r²SCAN run on MgZrRu4 (space group F-43m), +3% biaxial strain in the (001) plane, other dimensions held finished: electronic density of states near the Fermi level (within about 0.2 eV) = 1.167 states/eV per atom, strain-induced change in total energy = 36.28 meV atom⁻¹, average in-plane normal stress (+ tensile, − compressive) = 11.23 GPa
GGA-PBEsol run on ordered ZnS0.75Te0.25 (space group P3m1) finished: G_VRH = 30.60 GPa, VRH Young's modulus = 79.85 GPa, C11 = 111.6 GPa, C12 = 49.68 GPa, C13 = 39.72 GPa
HSE run on L10 TaIr finished: Debye temperature derived from elastic moduli = 328.0 K
SCAN+rVV10 run on ScBrCl2 (space group P1) finished: ScBr3–ScCl3 mixing energy (R-3 endmembers as reference) = 3.320 meV atom⁻¹
PET-OMat-S (machine-learned potential) run on Sc2GaAlN4 (space group P2/m) finished: G_VRH = 112.5 GPa, VRH Young's modulus = 284.8 GPa, polycrystalline Poisson's ratio ν (Hill average) = 0.266, vL (polycrystal) = 8.500 km s⁻¹, S-wave velocity of the polycrystalline material = 4.803 km s⁻¹, Debye temperature derived from elastic moduli = 730.4 K
DSH run on MgRbCl3 (space group Pm-3m) finished: calculated direct band gap = 7.772 eV
r²SCAN run on Ta2W4Mo (space group R-3m), +1.6% uniaxial strain along [0001], other dimensions held finished: electronic density of states near the Fermi level (within about 0.2 eV) = 0.353 states/eV per atom, strain-induced change in total energy = 4.741 meV atom⁻¹, uniaxial normal stress (compression negative) = 5.723 GPa
GGA-PBEsol run on ordered AlP0.5As0.5 (space group P3m1), +2.4% biaxial strain in the (0001) plane, other dimensions held finished: strain-induced change in total energy = 14.28 meV atom⁻¹, average in-plane normal stress (+ tensile, − compressive) = 4.223 GPa